Calculated properties

Formula	Space group	System	Method	Remark	Result
TaRuAgNi	Pmmm	-	SCAN	-	density of electronic states g(E) within roughly 0.2 eV on either side of the Fermi level 0.204 states/eV per atom; average band velocity magnitude at E$_F$ 3.890 10⁵ m/s
LaPdCuZn	No. 160	-3.6% biaxial strain in the (11-20) plane, other dimensions held	HISS	-	computed band gap E$_g$ 0.00 eV
Ru$_6$ZnGaSn$_4$	No. 191	-	optB86b-vdW	-	magnetic moment per atom 0.20 Bohr magnetons per atom
MgFePt$_2$	No. 123	-0.5% biaxial strain in the (001) plane	r2SCAN+SOC	-	computed band gap E$_g$ 0.00 eV
ordered Sn$_{0.4375}$Ge$_{0.5625}$	No. 156	-	GFN1-xTB (tight binding)	without LO-TO splitting	highest Γ-point phonon frequency 267 cm^-1
Sr4GeS5	I4	at 1 GPa	DFT (r2SCAN)	-	cell volume per atom 26.1 Å³/atom
BaZn$_2$AlSi	No. 42	-	hybrid DFT (HSE06)	-	density of electronic states g(E) within roughly 0.4 eV on either side of the Fermi level 0.254 states/eV per atom; ω$_{max}$(Γ) of the simulation cell 331.8 cm^-1
Ba$_3$Si$_5$	No. 189	-	DFT (PBEsol)	-	density of electronic states g(E) within roughly 0.2 eV on either side of the Fermi level 0.361 states/eV per atom; Hill-averaged shear modulus G$_H$ 32.54 GPa; Hill-averaged Young's modulus 78.46 GPa; elastic constant C$_{11}$ 91.34 GPa; elastic constant C$_{12}$ 22.60 GPa; elastic constant C$_{13}$ 25.26 GPa